compound; symmetry; system; theory; result
cubic GePtRh; F-43m; Rh_Ge⁰ center, 24-atom cell; r2SCAN meta-GGA; "mean outward shift of the defect site's first shell of neighbours 0.049 Å; largest shift of a host atom 0.055 Å"
tetragonal Hf4PSi; P4/mcc; (101) face, 6.0 Å film; MVS; density of states within about 0.2 eV of the Fermi level 0.573 states/eV per atom
ScIrO4; P21/c; -; r2SCAN+rVV10; density of states within about 0.4 eV of the Fermi level 0.556 states/eV per atom
orthorhombic Cl3IPdRb2; Amm2; Rb_i⁰ center, 28-atom cell, from the pure elements; r2SCAN meta-GGA; formation energy -1.90 eV